DFT results

Zn2SeTe [P3m1] by r2SCAN → lattice constant a 4.163 Å, lattice constant c 27.32 Å
CoPt [P4/nmm] by PBEsol → lattice constant a 2.673 Å, lattice constant c 7.225 Å, density 16.34 g/cm³, mean distance to the nearest neighbour 2.521 Å, shortest distance between two atoms 2.438 Å; vs lab value: CoPt (P4/mmm): density = 15.5 g/cm³ (equiatomic permanent-magnet alloy)
Mn3Fe8Si5 [Pm-3m], Si-site Ge (Ge_Si) (site 3 of 3), 10% Ge by PBEsol → lattice constant a 5.518 Å, mean distance from the doped site to its 8 nearest neighbours 2.411 Å, change in volume per atom 0.685 %
La4SiAs2Se [P2/m], Si-site P (P_Si), 1 in 4 by r2SCAN → lattice constant a 7.568 Å, lattice constant b 4.373 Å, lattice constant c 7.577 Å, mean distance from the doped site to its 6 nearest neighbours 3.064 Å, change in volume per atom -0.557 %
Ti2Ni2Al [P4/mbm] by r2SCAN → lattice constant a 6.747 Å, lattice constant c 3.028 Å, density 5.785 g/cm³, mean distance to the nearest neighbour 2.489 Å, shortest distance between two atoms 2.449 Å
NaLaTi2O6 [Pmn21] by r2SCAN → lattice constant a 7.715 Å, lattice constant b 5.483 Å, lattice constant c 5.454 Å
Mg2Ti3AlS8 [R-3m], Au substituting for Mg, 1 in 4 by r2SCAN → lattice constant a 7.239 Å, lattice constant c 18.09 Å, mean distance from the doped site to its 4 nearest neighbours 2.433 Å, change in volume per atom -0.638 %
stannite-type CZGSe, Ge-site Mn (Mn_Ge), 1 in 4 by r2SCAN → lattice constant a 5.583 Å, lattice constant c 11.19 Å, mean distance from the doped site to its 4 nearest neighbours 2.449 Å, change in volume per atom 0.117 %